a single Ru adatom on Pt(111) with a quarter monolayer of S was studied in transition-state theory on RPBE (remark: not checked against measurements; the added element's arrangement is assumed; the prefactor is assumed, and may be tenfold off), where its single-path hopping rate in the most favourable direction at 25 °C equals 150000 s⁻¹, its single-path hopping rate in the most favourable direction at 100 °C equals 6.3e+06 s⁻¹, its single-path hopping rate in the most favourable direction at 250 °C equals 4.9e+08 s⁻¹ and its single-path hopping rate in the most favourable direction at 400 °C equals 5.9e+09 s⁻¹.

Within transition-state theory on RPBE with r²SCAN+rVV10's prefactor, one Al adatom on the Cu(110) surface biaxially compressed by 1.5% (remark: not checked against measurements) is found to have a single-path hopping rate in the most favourable direction at 25 °C of 5.6e+08 s⁻¹, a single-path hopping rate in the most favourable direction at 100 °C of 3.3e+09 s⁻¹, a single-path hopping rate in the most favourable direction at 250 °C of 2.5e+10 s⁻¹ and a single-path hopping rate in the most favourable direction at 400 °C of 7.5e+10 s⁻¹.

Within transition-state theory on RPBE with r²SCAN+rVV10's prefactor, one Au adatom on the Ru(0001) surface biaxially compressed by 3% (remark: not checked against measurements) is found to have a single-path hopping rate in the most favourable direction at 25 °C of 4.6e+10 s⁻¹.

Within transition-state theory on PBEsol with r²SCAN+rVV10's prefactor, a lone Ta adatom on pristine Ge(100) (asymmetric dimers, p(2×2) periodicity) (remark: the same calculation in r2SCAN+rVV10 missed its lab check on barriers; it lies within the top layers, so is no ordinary adatom; assumes that the spin changes freely along the path) is found to have a single-path hopping rate in the most favourable direction at 25 °C of 3.3e-32 s⁻¹, a single-path hopping rate in the most favourable direction at 100 °C of 2.6e-23 s⁻¹, a single-path hopping rate in the most favourable direction at 250 °C of 3.6e-13 s⁻¹ and a single-path hopping rate in the most favourable direction at 400 °C of 1.5e-07 s⁻¹.

a Sn adatom on Pd(111) was studied in transition-state theory on RPBE with PBEsol's prefactor (remark: the same calculation in r2SCAN+rVV10 missed its lab check on barriers; the slab's magnetism may be an artefact), where its single-path hopping rate in the most favourable direction at 25 °C equals 1.5e+10 s⁻¹ and its single-path hopping rate in the most favourable direction at 100 °C equals 3.9e+10 s⁻¹.

Within transition-state theory on r²SCAN+rVV10 with PBEsol's prefactor, a Ta adatom on Hf(0001) (remark: this method missed its lab check on barriers; the slab's magnetism may be an artefact) is found to have a single-path hopping rate in the most favourable direction at 25 °C of 6.4e+10 s⁻¹.

a Sb adatom on W(100) was studied in transition-state theory on RPBE with r²SCAN+rVV10's prefactor (remark: the same calculation in r2SCAN+rVV10 missed its lab check on barriers), where its single-path hopping rate in the most favourable direction at 25 °C equals 1e-05 s⁻¹, its single-path hopping rate in the most favourable direction at 100 °C equals 0.034 s⁻¹, its single-path hopping rate in the most favourable direction at 250 °C equals 370 s⁻¹ and its single-path hopping rate in the most favourable direction at 400 °C equals 63000 s⁻¹.

an isolated Os atom on a single WSe2 layer was studied in transition-state theory on PBEsol with r²SCAN+rVV10's prefactor (remark: the same calculation in r2SCAN+rVV10 missed its lab check on barriers; the adatom is metastable, as it's lower once it enters or rearranges the surface; assumes that the spin changes freely along the path), where its single-path hopping rate in the most favourable direction at 25 °C equals 7.3e-15 s⁻¹, its single-path hopping rate in the most favourable direction at 100 °C equals 2.5e-09 s⁻¹, its single-path hopping rate in the most favourable direction at 250 °C equals 0.0049 s⁻¹ and its single-path hopping rate in the most favourable direction at 400 °C equals 15 s⁻¹.

a single Co adatom on Ta(110) with Ti in a quarter of its top layer was studied in transition-state theory on PBEsol (remark: not checked against measurements; functionals disagree on its spin; the added element's arrangement is assumed), where its single-path hopping rate in the most favourable direction at 25 °C equals 110 s⁻¹, its single-path hopping rate in the most favourable direction at 100 °C equals 12000 s⁻¹, its single-path hopping rate in the most favourable direction at 250 °C equals 2.7e+06 s⁻¹ and its single-path hopping rate in the most favourable direction at 400 °C equals 5.4e+07 s⁻¹.

an isolated Sn adatom on the 4H SiC(0001) surface in which each top Si atom carries a single H was studied in transition-state theory on r²SCAN+rVV10 (remark: this method missed its lab check on barriers; only a scale, as the barrier is under 3 kT), where its single-path hopping rate in the most favourable direction at 400 °C equals 3.9e+10 s⁻¹.

Within transition-state theory on RPBE with r²SCAN+rVV10's prefactor, a single O adatom on Re(0001) (remark: the same calculation in r2SCAN+rVV10 missed its lab check on barriers) is found to have a single-path hopping rate in the most favourable direction at 25 °C of 0.94 s⁻¹, a single-path hopping rate in the most favourable direction at 100 °C of 390 s⁻¹, a single-path hopping rate in the most favourable direction at 250 °C of 380000 s⁻¹ and a single-path hopping rate in the most favourable direction at 400 °C of 1.8e+07 s⁻¹.

a single N adatom on bare TaC(100) was studied in transition-state theory on r²SCAN+rVV10 (remark: this method missed its lab check on barriers), where its single-path hopping rate in the most favourable direction at 25 °C equals 9.7e-11 s⁻¹, its single-path hopping rate in the most favourable direction at 100 °C equals 4.3e-06 s⁻¹, its single-path hopping rate in the most favourable direction at 250 °C equals 0.90 s⁻¹ and its single-path hopping rate in the most favourable direction at 400 °C equals 810 s⁻¹.

Pt adatom on bare WC(0001), W-terminated was studied in transition-state theory on r²SCAN+rVV10 (remark: this method missed its lab check on barriers), where its single-path hopping rate in the most favourable direction at 25 °C equals 2.4 s⁻¹, its single-path hopping rate in the most favourable direction at 100 °C equals 620 s⁻¹, its single-path hopping rate in the most favourable direction at 250 °C equals 340000 s⁻¹ and its single-path hopping rate in the most favourable direction at 400 °C equals 1.1e+07 s⁻¹.

one Co adatom on the Au(111) surface biaxially compressed by 1.5% was studied in transition-state theory on RPBE with r²SCAN+rVV10's prefactor (remark: not checked against measurements; only a scale, as the barrier is under 3 kT), where its single-path hopping rate in the most favourable direction at 25 °C equals 1.8e+11 s⁻¹, its single-path hopping rate in the most favourable direction at 100 °C equals 3e+11 s⁻¹, its single-path hopping rate in the most favourable direction at 250 °C equals 5.7e+11 s⁻¹ and its single-path hopping rate in the most favourable direction at 400 °C equals 8e+11 s⁻¹.

Within transition-state theory on HSE06//r²SCAN+rVV10 with r²SCAN+rVV10's prefactor, a single Ti adatom on monolayer h-BN under 3% of biaxial tension (remark: the same calculation in r2SCAN+rVV10 missed its lab check on barriers) is found to have a single-path hopping rate in the most favourable direction at 25 °C of 9.1e+08 s⁻¹, a single-path hopping rate in the most favourable direction at 100 °C of 5.2e+09 s⁻¹, a single-path hopping rate in the most favourable direction at 250 °C of 3.8e+10 s⁻¹ and a single-path hopping rate in the most favourable direction at 400 °C of 1.1e+11 s⁻¹.

Within transition-state theory on r²SCAN+rVV10, a Ni adatom on Mo(211) (remark: this method missed its lab check on barriers; the slab's magnetism may be an artefact) is found to have a single-path hopping rate in the most favourable direction at 25 °C of 26000 s⁻¹, a single-path hopping rate in the most favourable direction at 100 °C of 1.1e+06 s⁻¹, a single-path hopping rate in the most favourable direction at 250 °C of 8e+07 s⁻¹ and a single-path hopping rate in the most favourable direction at 400 °C of 8.6e+08 s⁻¹.